When the rubidium calcium chloride Rb₃Ca₂Cl₇ (space group No. 139) is calculated with r2SCAN with spin–orbit coupling, the valence-band spin splitting is 0.00 meV, the spin-splitting parameter α of the valence band is 0.00 eV Å, the SOC-induced conduction-band spin splitting is 0.00 meV and the conduction-band spin-splitting constant α is 0.00 eV Å.